Simulation summary

- aqueous [In(OH)3-NH2]⁻, prior to attack on the bond marked by the dash: ωB97M-V/SMD//B3LYP-D4 (remark: continuum solvation is poor at so high a charge) In-N Wiberg bond order (bond to the leaving group) 0.70, intrinsic atomic orbital charge on the central In 1.53 e, intrinsic atomic orbital charge on the leaving N -1.10 e, HOMO energy -9.158 eV, LUMO energy (may be a diffuse state) 0.344 eV
- Si(110)/SiO2 interface, Si dangling bond (backed by three Si, a centre of the Pb family) near the interface, 0.7 Å into the Si from interface 2, total charge 0, reaction: Si• + HF → Si-F + H: HSE06 + transition-state theory with a kT/h prefactor (remark: one path at one site in one model; the released atom ends up bonded, not free; an end point may not be fully relaxed; more than one step, with one saddle converged; not checked against measurements) log10 of the zero-point-corrected reverse rate per second (at 125 °C) 1.5, log10 of the zero-point-corrected reverse rate per second (at 400 °C) 6.4
- zirconium (P63/mmc, No. 194), Ru_i diffusion: RPBE on r²SCAN geometries (remark: not checked against measurements) solution energy at the highest saddle (against bulk Ru) 1.10 eV
- 4H-silicon carbide, pair made of a C-site vacancy and Si-site P, 4H polytype, charge 0, spin 1/2, on the quasi-cubic site of C and the quasi-cubic site of Si, about Cs symmetry, nucleus: C with 4 Si at 1.87 to 1.89 Å, 1.89 Å from the atom with the most spin: r²SCAN on HSE06 geometries net spin on the atom (in its Voronoi cell) 0.040 electrons
- monoclinic hafnium oxide (P21/c, No. 14), pair made of an O-site vacancy and Hf-site In, O site type: 3 × Hf at mean 2.08 Å, spin polarization 0 μB at q = -1 and 1 μB at q = -2: HISS (remark: this method missed its lab check) transition level above valence band (-1/-2) 6.22 eV, transition level below conduction band (-1/-2) 0.35 eV
- clean Si(001)-2x1, reaction SiH3CH3(g) → SiH2CH3* + H* (dissociative adsorption) at neighbouring atoms of two dimers in one row (bare Si and bare Si), A = 2.36 nm² per surface cell: RPBE//r²SCAN+rVV10 (remark: r2SCAN+rVV10 missed its lab check on barriers; a state with two lone dangling bonds may have a lower, spin-polarized form) activation barrier (from the adsorbed state) 0.34 eV, transition-state energy (relative to the separated reactants) 0.41 eV, reverse barrier 1.78 eV, overall barrier (largest rise from any state to a later one) 0.41 eV
- non-crystalline In–Ga–Zn oxide with [In]:[Ga]:[Zn] = 5:1:6, Zn atom (bonded to 5 O at 2.02 to 2.22 Å), melt-quench model no. 2, without defects: DFT (r2SCAN) (remark: such values missed their lab check; a learned potential made the glass) quadrupole coupling C_Q of ⁶⁷Zn 24.6 MHz, field-gradient asymmetry η 0.55
- amorphous Al2O3 surface with an OH density of 7.2 nm⁻², reaction SiHCl3 → SiHCl2* + Cl*, A = 1.11 nm² per cell: ωB97M-V//r²SCAN+rVV10 (remark: r2SCAN+rVV10 missed its lab check on barriers; includes a surface proton's move; one patch of a glass that a learned potential made; other bonds change too; the slab has a lower form) activation barrier (from the adsorbed state) 0.10 eV
- H⁻ formation from gaseous BH2F by electron-induced ion-pair dissociation, leaving BHF⁺: ωB97M-V//ωB97X-D3(BJ) (remark: not checked against measurements) thermochemical threshold energy at 0 K 11.55 eV
- an O vacancy with added F near the interface of amorphous SiO2 on amorphous InGaZnO4 (model 2), 1.7 Å into the amorphous SiO2 from interface 1: TASK (remark: one site in one model; a nearby site is lower; a lower state of another sort isn't counted; includes a wider rearrangement of the stack; the same calculation in HSE06 missed its lab check) transition level above valence band of amorphous InGaZnO4 (+1/-1) 2.06 eV
- the reaction CH2OH* → HCHO* + H* on Si-terminated NiSi2(111): optB88-vdW//rev-vdW-DF2 (remark: the same calculation in rev-vdW-DF2 missed its lab check) activation barrier from the adsorbed reactant 0.92 eV
- gaseous FeF(CO), name: carbonylfluoroiron: r²SCAN-D4//ωB97X-D3(BJ) (remark: not checked against measurements) adiabatic ionization energy 8.50 eV, vertical electron affinity 1.16 eV, adiabatic electron affinity 1.29 eV, anion vertical detachment energy 1.40 eV
- gas-phase reaction Zr(tBu)4 → Zr(tBu)3 + tBu: r²SCAN-D4//PBE0-D3(BJ) (remark: not checked against measurements) bond dissociation enthalpy at 298 K 222.3 kJ/mol
- bare Rh(111), F atom (bonded to C) of intact adsorbed CF, coverage 1.01 per nm²: r²SCAN ΔSCF on r²SCAN+rVV10 geometries (remark: not checked against measurements) core-level F 1s binding-energy shift (relative to F bonded to H in gaseous HF, after adding the adsorbate-free surface's work function) -3.41 eV, initial-state part of the F 1s shift (relative to F bonded to H in gaseous HF, after adding the adsorbate-free surface's work function) 1.75 eV, final-state (screening) part of the F 1s shift (relative to F bonded to H in gaseous HF, after adding the adsorbate-free surface's work function) -5.16 eV
- hafnium nitride (Fm-3m, No. 225), W randomly substituted for Hf, Hf-site fraction 6%, overall site fraction 2.9/100, no phonons, direction-averaged: PBEsol + Kubo-Greenwood (remark: not checked against measurements) residual resistivity 21.2 μΩ cm, residual resistivity per defect concentration 7.3 μΩ cm per % of sites
- ordered Hf0.5Zr0.5O2 (P21, No. 4), Hf-site Al, ordered alloy: r²SCAN with HSE06 band edges (remark: this method missed its lab check on levels) zero phonon line (electron capture at charge 0) 4.61 eV, relaxation energy (electron capture at charge 0) 1.31 eV, mean phonon energy (electron capture at charge 0) 54 meV, lower bound on the Huang Rhys factor (electron capture at charge 0) 24.4, classical barrier to nonradiative capture (electron capture at charge 0) 2.07 eV, emission width at 300 K (electron capture at charge 0) 0.71 eV